DFT results

- clean Si(001)-(2×1) modelled with a four-dimer supercell, reaction SiH4(g) → SiH3* + H* (dissociative adsorption) at the two atoms of one dimer (bare Si and bare Si), 1.18 nm² slab cell: transition-state theory on r²SCAN+rVV10 (remark: this method missed its lab check on barriers) log10 r (r in s⁻¹ per free site), from the gas phase at 1 Torr and 400 °C 3.8, log10 r (r in s⁻¹ per free site), from the gas phase at 1 Torr and 600 °C 3.6, log10 r (r in s⁻¹ per free site), from the gas phase at 1 Torr and 800 °C 3.5, log10 r (r in s⁻¹ per free site), from the gas phase at 1 Torr and 1000 °C 3.5, base-10 logarithm of the rate constant (s⁻¹) at 400 °C, with the adsorbed state as the initial state 10.4, base-10 logarithm of the rate constant (s⁻¹) at 600 °C, with the adsorbed state as the initial state 10.7